First-principles data

## Sn$_{7}$Se$_{5}$Te$_{2}$ [R-3m, rhombohedral], at the lattice parameters of Pb$_{7}$Se$_{5}$Te$_{2}$
r²SCAN results
lowest zone-centre optic mode frequency (negative when imaginary): -83.02 cm⁻¹

## CaIn$_{2}$O$_{4}$ [Fd-3m, cubic]
HSE06 results
remark: doubtful
hole conductivity effective mass (directional harmonic mean): 1.722 m_0

## Hf$_{3}$ScP$_{4}$ [P3m1, trigonal]
HSE06 results
density of states within about 0.2 eV of the Fermi energy: 0.280 states/eV per atom

## MoAl [Cmmm]
LDA results
atomic volume: 14.6 Å³ per atom